DFT results

Within ωB97M-V//ωB97X-D3(BJ), the gas-phase dissociative ionization e⁻ + BiPh3 → BiPh2 + Ph⁺ + 2 e⁻ (remark: not checked against measurements) is found to have a thermodynamic energy threshold E_thr at 0 K of 10.77 eV.